DFT results

Formula & Space group & Functional & Result \\
\hline
As2OSSr5 & No. 123 & r2SCAN+rVV10 shifted to the HSE06 gap & static index of refraction (electronic only) 2.46; high-frequency dielectric constant ε_∞ 6.06; refractive index n (λ = 589 nm) 2.78; birefringence in the long-wavelength limit 0.028; Δn(589 nm) 0.064; absorption threshold for vertical transitions at α = 1 μm⁻¹ 1.84 eV \\
BiCa2LiSe4 & No. 10 & r2SCAN shifted to the HSE06 gap+SOC & static index of refraction (electronic only) 2.85; high-frequency dielectric constant ε_∞ 8.12; refractive index n (λ = 589 nm) 3.50; birefringence in the long-wavelength limit 0.145; Δn(589 nm) 0.341; absorption threshold for vertical transitions at α = 1 μm⁻¹ 1.79 eV \\
I4K2Yb & No. 139 & r2SCAN shifted to the HSE06 gap+SOC & static index of refraction (electronic only) 1.75; high-frequency dielectric constant ε_∞ 3.07; refractive index n (λ = 589 nm) 1.82; birefringence in the long-wavelength limit 0.037; Δn(589 nm) 0.078; absorption threshold for vertical transitions at α = 1 μm⁻¹ 2.52 eV \\
CuS5TiY2 & No. 36 & r2SCAN shifted to the HSE06 gap & static index of refraction (electronic only) 2.94; high-frequency dielectric constant ε_∞ 8.66; refractive index n (λ = 589 nm) 3.46; birefringence in the long-wavelength limit 0.044; Δn(589 nm) 0.162; absorption threshold for vertical transitions at α = 1 μm⁻¹ 1.78 eV \\
Ag2BaSe4Sn & No. 23 & r2SCAN+rVV10 shifted to the HSE06 gap & static index of refraction (electronic only) 2.66; high-frequency dielectric constant ε_∞ 7.08; refractive index n (λ = 589 nm) 3.01; birefringence in the long-wavelength limit 0.213; Δn(589 nm) 0.323; absorption threshold for vertical transitions at α = 1 μm⁻¹ 2.06 eV \\
C24H31BN9Tl & R3m & r2SCAN+rVV10 shifted to the HSE06 gap & static index of refraction (electronic only) 1.70; high-frequency dielectric constant ε_∞ 2.89; refractive index n (λ = 589 nm) 1.73; birefringence in the long-wavelength limit 0.007; Δn(589 nm) 0.004; Abbe number (ν_d) 33 \\
Br8Ge2KY & No. 2 & r2SCAN+rVV10 shifted to the HSE06 gap & static index of refraction (electronic only) 2.01; high-frequency dielectric constant ε_∞ 4.04; refractive index n (λ = 589 nm) 2.10; birefringence in the long-wavelength limit 0.123; Δn(589 nm) 0.164; Abbe number (ν_d) 15 \\
Be2F8PuRb & No. 155 & r2SCAN shifted to the HSE06 gap & static index of refraction (electronic only) 1.42; high-frequency dielectric constant ε_∞ 2.01; refractive index n (λ = 589 nm) 1.42; birefringence in the long-wavelength limit 0.002; Δn(589 nm) 0.001; Abbe number (ν_d) 92 \\